compound  case  method  remark  result
Si2H6 adsorbed on the Rh(111) surface precovered with 11.9 × 10^14 F atoms/cm²  1.01 nm² of surface per periodic cell  rev-vdW-DF2  an adsorbed state may be short-lived; it may split as it lands  shortest interfacial Si–Rh bond, adsorbate Si to surface Rh 2.48 Å; shortest interfacial H–Rh bond, adsorbate H to surface Rh 1.66 Å; d_max(Si-H) within the adsorbate 1.71 Å; internal Si-Si bond length of the adsorbate 2.39 Å
hexagonal GeO2  interstitial ruthenium diffusion, path: the lowest for long-range travel along one line, charge +1  r2SCAN meta-GGA  the supercell may bias an open shell's anisotropy; not checked against measurements  ΔP_min, lowest principal value of the transition-state elastic dipole tensor less the orientational average of the ground-state one (P > 0 for expansion) -1.0 eV; middle principal value of the elastic dipole difference between the transition state and the orientational average of the ground state, positive for expansion 0.5 eV; maximum eigenvalue of the elastic dipole difference P_saddle − ⟨Pgs⟩, with ⟨ ⟩ the average over orientations (positive = expansive) 5.0 eV
a-In–Ga–Zn–O with cation ratio In:Ga:Zn = 2:3:1  O atom (neighbours Ga at 1.84 Å (which has 4 O), Ga at 1.97 Å (5 O), In at 2.09 Å (6 O)), quenched sample no. 8, free of defects, convolved with a 1 eV broadening function, energies calibrated on the observed peak of ZnO  LAK with a full core hole on r2SCAN geometries  such values missed their lab check; a learned potential made the glass  photon energy at which the O K-edge absorption cross section first reaches 0.25 Mb 532.33 eV; absorption-weighted mean photon energy ⟨E⟩ at the O K edge from 528 to 548 eV 538.41 eV; E_peak (O K-edge XAS, peak 1 of 2) 534.5 eV; O K-edge absorption peak energy (2nd of 2 peaks) 539.0 eV
pristine anatase TiO2(101)  C atom (bonded to H, O and 2 C) of intact adsorbed AlMe2(OiPr), coverage 0.86 × 10¹⁴ cm⁻²  PBEsol ΔSCF on r2SCAN+rVV10 geometries  not checked against measurements  C 1s CLS (zero at C attached to H, O and 2 C in gas-phase Me2AlOiPr) -0.39 eV
oxidation of Si(SiH3)(OH)2-H at its Si-H bond by H2O2 with added HCl in aqueous solution (cluster model of Si)  nonconcerted oxidation, 3 additional explicit H₂O, 1 M preformed etchant complex  ωB97M-V/SMD//B3LYP-D4  this method missed its lab check  ΔG of the reactant complex vs. separated reactants (25 °C) 12.1 kJ/mol; relative Gibbs free energy of TS1 (Si-O bond forming and 2 H transfers, 25 °C, separated reactants set to zero) 60.4 kJ/mol; Gibbs energy of the addition intermediate at 25 °C measured from the isolated reactants 42.8 kJ/mol; G(TS2) − G(separated reactants), H–O forming, Si–H breaking, O–O breaking, 2 H transfers, 25 °C 107.6 kJ/mol; product-complex free energy at 25 °C, referenced to the free reactants -447.7 kJ/mol
Si(110) with a full monolayer of atomic H in atop positions  ordered monolayer of the alkene C20H40 (Si-H* + R-CH=CH2 → Si-CH2CH2R*, R = octadecyl), 3.19 molecules/nm², 2 per cell  rev-vdW-DF2  this kind of calculation missed its lab check; such tilts were far too large  average cant angle of the tails, measured from the surface normal 55.5 deg
gas-phase ligand exchange between RhF6 and In(CH3)3 to form Rh(CH3)F5 and In(CH3)2F  -  PW6B95-D3(BJ)//ωB97X-D3(BJ)  not checked against measurements; DFT didn't confirm the whole path  enthalpy of TS 2 of 2 at 298 K relative to the separated reactants, quartet surface -342.3 kJ/mol
reaction N2H4* → 2 NH2* on Ru(0001) precovered with 1.3 dmbd per nm²  1.59 nm² cell, dmbd: 2,3-dimethylbutadiene  harmonic transition-state theory on optB88-vdW//rev-vdW-DF2  the same calculation in rev-vdW-DF2 missed its lab check on clean surfaces' barriers; any barrier to entering the layer is left out  log10 of the reactive sticking coefficient at 300 °C, neglecting site blocking by the layer 0.0
M-phase (P21/c) Hf0.5Zr0.5O2 (-111) film with 6 layers of metal ions and vacuum on both sides  Hf/Zr alternating plane by plane, clean surfaces, 1 substitutional Be at Hf sites with 1 O vacancy in a 44 Å² lateral cell, dopants in the second cation layer from the surface  r2SCAN+rVV10  not checked against measurements; includes a move of the O vacancy to the surface; the k-mesh can miss a band edge  ionization energy of the surface near the dopants 6.53 eV; IE (face away from the dopants) 6.82 eV; EA (surface nearest the dopants) 2.56 eV; electron affinity Eea of the film face away from the dopants 2.85 eV; calculated bandgap energy (counting any surface states) 4.0 eV
H-covered Ge(001)-2×1  reaction SnCl4(g) + H* → SnCl3* + HCl(g) (exchange with a surface group; the two bonds swap partners) at a surface Ge atom, 2.56 nm² cell  rev-vdW-DF2//r2SCAN+rVV10  not checked against measurements  pre-reaction adsorption energy, negative when bound -0.38 eV; energy change on going from the separated reactants to the separated products -0.65 eV
polar orthorhombic (Pca21) ZrO2 with La on 6.25% of the cation sites and compensating vacancies on 1.56% of the O sites  (111) film at +2% biaxial strain, one quasi-random Zr30La2O63 cell, lowest unconstrained path found for polarization reversal in 32 formula units  HSE06 on r2SCAN+rVV10 geometries  not checked against measurements  ferroelectric switching barrier 38.6 meV per formula unit
interstitial H near the interface of amorphous La2O3 on amorphous SiO2  3.5 Å into the amorphous SiO2 from interface 2, bonded to 1 O at charge +1, bonded to 1 Si at charge -1  HSE06 hybrid DFT  one site in one model; includes a wider rearrangement of the stack; its depth differs with its charge; this method missed its lab check  +1/-1 CTL referenced to the VBM of amorphous La2O3 3.27 eV; trap depth below the conduction band of amorphous La2O3, +1/-1 transition 1.45 eV; +1/-1 CTL referenced to the VBM of amorphous SiO2 5.47 eV; trap depth below the conduction band of amorphous SiO2, +1/-1 transition 2.00 eV
elementary step Si3H8* → SiH3SiHSiH3* + H* on CoSi(100) (Co/Si termination, Si precoverage 13.7 nm⁻²)  1.17 nm² of surface per periodic cell  r2SCAN+rVV10//rev-vdW-DF2  not checked against measurements; the slab's lower magnetic state isn't used  reaction energy with each species adsorbed separately -1.16 eV
cation-codoped polar orthorhombic HfO2 containing Sc (12.5% of cation sites) and Mo (6.25% of cation sites)  cell and ions relaxed to zero stress, single Hf26Sc4Mo2O64 SQS cell  HSE06 hybrid DFT  not checked against measurements  lattice parameter a 5.263 Å; cell length b 5.022 Å; cell length c 5.053 Å
extra Cl atom at an interstitial site near the amorphous HfO2/amorphous InGaZn4O7 interface  3.2 Å into the amorphous InGaZn4O7 from interface 2, bonded to 3 Hf + 1 In + 1 Zn at charge +3, bonded to 2 Zn at charge -1  HSE06 hybrid DFT  one site in one model; a metastable level; this method missed its lab check  0/-1 CTL referenced to the VBM of amorphous InGaZn4O7 1.43 eV; trap depth below the conduction band of amorphous InGaZn4O7, 0/-1 transition 1.05 eV; 0/-1 CTL referenced to the VBM of amorphous HfO2 1.45 eV; trap depth below the conduction band of amorphous HfO2, 0/-1 transition 4.10 eV
BN  recoiling B atom, hexagonal BN structure, bonded to 3 N, 192-atom cell at 0 K, at r2SCAN+rVV10's lattice, kicked about 3° off [0001], 88° from pointing at a bonded neighbour, on a line that passes 0.2 Å from the N atom 3.2 Å ahead, one trajectory after a recoil of 39.1 eV  PBEsol on r2SCAN geometries  not checked against measurements  trajectory maximum of E_pot − E_pot(perfect crystal) 28.60 eV